When a shorted capacitor of wurtzite Ga0.67Sc0.33N (0001) between Nb-ended NbN(111) electrodes (8 cation planes thick, ordered alloy with zigzag chains of the rarer cation, rock-salt NbN strained to fit the film, abrupt single-domain model, at the interface that the polarization points toward) is calculated with r2SCAN+rVV10 (remark: not checked against measurements; the electrode is strained by up to 6.2%), the number of contacts from film Sc to electrode Nb, normalized by interface area is 10.6 per nm², the shortest Sc(film)–Nb(electrode) distance is 3.10 Å and the interatomic distance averaged over Sc(film)···Nb(electrode) contacts is 3.18 Å.